DFT results

ZrTe3 (space group P4/mmm) by MACE-MPA-0 (machine-learned potential) → bulk modulus 66 GPa
NaMgBiI6 (space group P312) by DFT-r2SCAN → bulk modulus 15 GPa
In2SeS (space group Cm) by PET-OMat-S+D3(BJ) (machine-learned potential) (remark: doubtful: it relaxed to a cell whose proportions differ from the given one's by over 8%) → bulk modulus 35 GPa
K2FeSe2 (space group Ibam) by PET-OMat-S (machine-learned potential) → bulk modulus 20 GPa